First-principles data

otherwise H-covered AlN(0001)-(2×2) N-adatom surface, reaction C2H5* + H* → C2H6(g) (recombinative desorption) at an adatom and the nearest rest atom (N-C2H5 and Al-H), in-plane supercell area 1.00 nm²
functional: r2SCAN+rVV10
d(C–H) at the TS (bond formed): 2.08 angstrom
TS bond length of the N–C bond that is cleaved: 3.33 angstrom
TS bond length of the Al–H bond that is cleaved: 1.67 angstrom
lower bound on the TS imaginary frequency: 354 cm^-1